Simulation summary

ordered Hf0.5Zr0.5Ge in #26, (110)-oriented surface, film 9.4 angstroms in thickness / TM / theoretical band gap: 0.00 eV
La2BiO2 in I4/mmm, Cd substituting for Bi, 1 in 5 / r2SCAN meta-GGA / substitution energy: 1.20 eV
CoAl2TeO8 in #65 / HSE06 hybrid DFT / theoretical band gap: 1.92 eV
ordered Sc0.5Ga0.25Al0.25N in #8, Si_Al, substituted fraction x = 1/4 / HSE06 hybrid DFT / theoretical widest gap near the Fermi level: 2.248 eV / net spin moment of the cell: 1 μB / largest spin moment on one atom: 0.138 μB
Y2IrNi in #123, Co_Ni, substituted fraction x = 1/8 / DFT (PBEsol) / lattice constant a: 4.765 Å / lattice constant c: 3.348 Å / mean distance from the doped site to its 8 nearest neighbours: 2.897 Å / change in volume per atom: -0.215 %
NbWV2O8 in Cm / DFT-LDA / density of states within about 0.4 eV of the Fermi level: 0.478 states/eV per atom / spin polarisation near the Fermi level: 68.18 % / largest spin moment on one atom: 1.871 μB
FeAlGe in I4mm, neutral Al-on-Ge antisite, 27-atom cell, from the pure elements / MACE-MPA-0 (machine-learned potential) / formation energy: -0.64 eV
In5GaAs4Sb2 in #25, Al_In (site 1 of 5), substituted fraction x = 1/10 / r2SCAN+rVV10 / theoretical gap between filled and empty levels: 0.036 eV
tungstenite (WS2) in #194 / rVV10 / shear modulus (Hill average): 39.15 GPa / Young's modulus (Hill average): 96.52 GPa / elastic constant C11: 226.7 GPa / elastic constant C12: 53.20 GPa / elastic constant C13: 12.98 GPa / elastic constant C33: 57.68 GPa [measured: WS2 (P63/mmc): Young's modulus 302.4 GPa (monolayer)]
Ti3C2As in #194, B_C, substituted fraction x = 1/16 / r2SCAN+D3(BJ) / density of states within about 0.4 eV of the Fermi level: 0.416 states/eV per atom
BaNCOI in #62, (001)-oriented surface, film 17.7 angstroms in thickness / HSE06 hybrid DFT / surface energy: 0.28 J/m2
In5Ga2P5As2 in #44, Si_As (next to 4 In), substituted fraction x = 1/4 / r2SCAN+SOC (remark: doubtful: it includes the strain energy of another functional's geometry) / substitution energy: 1.68 eV
CaFeCoC2 in I-4m2, (100) surface, 6.8 Å film / DFT (PBEsol) / surface energy: 2.29 J/m2
Ca2Mg4Zn in #166, (0001)-oriented surface, film 7.4 angstroms in thickness / vdW-DF2 (remark: doubtful) / work function: 3.66 eV
CaAg2SiSe4 in #23, (100)-oriented surface, film 7.0 angstroms in thickness / HSE06 hybrid DFT / ionization potential: 6.16 eV
KTlSe2 in #140, (101)-oriented surface, film 13.2 angstroms in thickness / HSE12s+SOC / electron affinity: 3.39 eV
Ca2RuRhO6 in #12, (110)-oriented surface, film 8.9 angstroms in thickness / HSE06 hybrid DFT / magnetic moment: 0.17 μB/atom
TiIrCo6 in #123, Ni_Ir, substituted fraction x = 1/4 / DFT (PBEsol) / density of states within about 0.4 eV of the Fermi level: 1.410 states/eV per atom / spin polarisation near the Fermi level: -14.39 % / net spin moment of the cell: 22.2 μB / largest spin moment on one atom: 1.119 μB
Y4GeBi2Te in #10, Bi_Te[0], simulation box of 32 atoms / DFT (PBEsol) / density of states within about 0.4 eV of the Fermi level: 0.250 states/eV per atom
Ti3SiCN in P-3m1 / r2SCAN+rVV10 / density of states within about 0.4 eV of the Fermi level: 0.322 states/eV per atom
CdSnO3 in R3c, neutral Sn-on-Cd antisite, 40-atom cell / r2SCAN meta-GGA / theoretical widest gap near the Fermi level: 1.019 eV / theoretical gap between filled and empty levels: 0.618 eV [measured: undoped CdSnO3 (perovskite): band gap 3.0 eV]
BaMgAg in #62, (001)-oriented surface, film 17.9 angstroms in thickness / r2SCAN meta-GGA / mean distance to the nearest neighbour: 3.015 Å / distance between the film's outermost nuclei: 17.66 Å / shortest distance between two atoms: 2.766 Å
MgCd2SSe2 in #8, Br_Se (site 4 of 4), substituted fraction x = 1/12 / MACE-MPA-0 (machine-learned potential) / substitution energy: -0.05 eV
Cu2ZnGeS2Te2 in #1 / PET-OMAD-S (machine-learned potential) / volume: 22.0 Å³/atom
ordered Zr0.5Ti1.5N in #38, (010)-oriented surface, film 6.9 angstroms in thickness / r2SCAN meta-GGA / mean distance to the nearest neighbour: 2.063 Å / distance between the film's outermost nuclei: 6.027 Å / shortest distance between two atoms: 1.981 Å
ordered GeS0.375Te0.625 in #6 / DFT (PBEsol) / lattice constant a: 4.176 Å / lattice constant b: 4.024 Å / lattice constant c: 23.00 Å
TaAlSi in #153, (0001)-oriented surface, film 9.0 angstroms in thickness / WC / density of states within about 0.2 eV of the Fermi level: 0.597 states/eV per atom
ZrIrPdAl in F-43m, neutral Al vacancy, 32-atom cell / r2SCAN meta-GGA / mean outward shift of the defect site's first shell of neighbours: 0.074 Å / largest shift of a host atom: 0.095 Å
PdCuTe4 in #10, V_Pd[0], simulation box of 24 atoms / DFT (PBEsol) (remark: doubtful: this method may have relaxed the cell to another structure than the given one) / density of states within about 0.4 eV of the Fermi level: 0.575 states/eV per atom
CdGa2Se2Te2 in #1, V_Ga[0] (site 2 of 2), simulation box of 35 atoms / HSE06 hybrid DFT (remark: doubtful) / theoretical widest gap near the Fermi level: 0.630 eV
ordered In0.125Al0.875P0.625As0.375 in #8, V_Al[0] (site 7 of 7), simulation box of 32 atoms / r2SCAN meta-GGA (remark: doubtful: the cell, or its vacuum, may be too small for this result) / mean outward shift of the defect site's first shell of neighbours: 0.304 Å / largest shift of a host atom: 0.908 Å
Nb2PtAl3 in #194, (10-10)-oriented surface, film 9.0 angstroms in thickness / r2SCAN+SOC (remark: doubtful: it includes the strain energy of another functional's geometry) / surface energy: 2.08 J/m2